First-principles data

Q: What does LAK on r2SCAN geometries give for an O atom (bonded to 1 In, 1 Ga and 1 Zn at 1.81 to 2.03 Å) in melt-quenched amorphous InGaZnO4 (quench rate 3 K/ps) (defect-free quenched configuration #4) (remark: such values missed their lab check; a learned potential made the glass)?
A: The quadrupole coupling C_Q of ¹⁷O is 5.11 MHz.